compound; space group; theory; result
K2NiF4-type Cs2CdCl4; I4/mmm; r2SCAN+rVV10; "number of 5p electrons per cesium atom in filled states 6.0; centre of gravity of the occupied Cs 5p states with respect to the top of the valence band -6.02 eV; number of 4d electrons per cadmium atom in filled states 10; centre of gravity of the occupied Cd 4d states with respect to the top of the valence band -6.50 eV; number of 3p electrons per chlorine atom in filled states 5.7; centre of gravity of the occupied Cl 3p states with respect to the top of the valence band -1.02 eV"
silver palladium sulfide AgPdS₄; P2/c; DFT-r2SCAN; "number of 4d electrons per silver atom in filled states 9.8; occupied Ag 4d band center relative to the Fermi level -3.75 eV; number of 4d electrons per palladium atom in filled states 9.0; occupied Pd 4d band center relative to the Fermi level -2.86 eV; number of 3p electrons per sulfur atom in filled states 4.3; occupied S 3p band center relative to the Fermi level -3.82 eV"
Sc-Zr-Rh compound Sc₄ZrRh; P4/mmm; DFT-r2SCAN; "number of 3d electrons per scandium atom in filled states 1.8; occupied Sc 3d band center relative to the Fermi level -1.34 eV; number of 4d electrons per zirconium atom in filled states 3.3; occupied Zr 4d band center relative to the Fermi level -1.13 eV; number of 4d electrons per rhodium atom in filled states 8.5; occupied Rh 4d band center relative to the Fermi level -2.98 eV"
La-Au-Zn-In compound LaAuZnIn; F-43m; DFT-r2SCAN; "number of 3d electrons per zinc atom in filled states 9.9; occupied Zn 3d band center relative to the Fermi level -7.65 eV; number of 5s electrons per indium atom in filled states 1.3; occupied In 5s band center relative to the Fermi level -5.70 eV; number of 5p electrons per indium atom in filled states 2.5; occupied In 5p band center relative to the Fermi level -2.59 eV"
Gd₄Si₂O₇Se₃; I4₁/amd; DFT-r2SCAN; "number of 5d electrons per gadolinium atom in filled states 1.4; centre of gravity of the occupied Gd 5d states with respect to the top of the valence band -3.73 eV; number of 4f electrons per gadolinium atom in filled states 7.1; centre of gravity of the occupied Gd 4f states with respect to the top of the valence band -4.76 eV; number of 3p electrons per silicon atom in filled states 0.9; centre of gravity of the occupied Si 3p states with respect to the top of the valence band -6.53 eV"
thallium manganese scandium sulfide Tl₃MnSc₃S₈; R-3m; DFT-r2SCAN; "number of 3p electrons per sulfur atom in filled states 4.7; occupied S 3p band center relative to the Fermi level -2.78 eV"
Sr-Pt-Zn compound SrPtZn₄; P-6m2; DFT-r2SCAN; "number of 5d electrons per platinum atom in filled states 9.4; occupied Pt 5d band center relative to the Fermi level -3.28 eV; number of 3d electrons per zinc atom in filled states 10; occupied Zn 3d band center relative to the Fermi level -7.60 eV"
Ga3Al2; Fdd2; DFT-r2SCAN; "number of 4s electrons per gallium atom in filled states 1.2; occupied Ga 4s band center relative to the Fermi level -5.70 eV; number of 4p electrons per gallium atom in filled states 2.0; occupied Ga 4p band center relative to the Fermi level -4.03 eV; number of 3p electrons per aluminum atom in filled states 1.9; occupied Al 3p band center relative to the Fermi level -4.57 eV"